Computed values

HgCd3Se4 (Pm-3m) was studied in PBEsol (remark: doubtful: the cell and its end members may not have kept one structure), where its energy of mixing ΔE_mix (reference states: CdSe and HgSe, both in space group Fm-3m) equals 1.710 meV per atom.